Calculated properties

compound	symmetry	functional	result
BaThSb₂Se₂	Pm	GGA-PBEsol	atomic volume 28.7 Å³/atom
Sc₄CS₃	Cmmm	r²SCAN	magnetic moment 0.00 Bohr magnetons per atom
ullmannite-type PdSbS	P2₁3	r²SCAN	ρ 7.10 g/cm^3; formation energy with respect to competing phases -45 meV per atom; energy of cohesion 3.65 eV/atom; total DOS at the Fermi energy 0.35 per eV per atom
Ti₄CN₃	Pm3̄m	isotropic Eliashberg theory in PBEsol	isotropic Migdal–Eliashberg critical temperature 3.6 K
La₃ZnBr₃	Pm3̄m	r²SCAN	atomic volume 32.9 Å³/atom
ordered Zr₀.₅Ti₀.₅Te	P6̄m2	r2SCAN+rVV10	magnetic moment 0.00 Bohr magnetons per atom
Li₂HgOBr₂	Cmc2₁	r2SCAN+rVV10	static dielectric constant 7.6
Ba₄H₄ICl₃	P4mm	r2SCAN+rVV10, for one domain at 0 K	abs(d33) 13.9 pC/N